Simulation summary

* process HF + Si(NH₂)₃(N(SiH₃)₂) → SiF(NH₂)₃ + SiH₃(NHSiH₃) in the aqueous phase, undissociated solutes at 1 mol L⁻¹ in pure water, no explicit solvent molecules: r2SCAN-D4/SMD//B3LYP-D4 (remark: checked against only a few measurements; the continuum hydrates HF too weakly) Gibbs energy of reaction at 25 °C -90.2 kJ/mol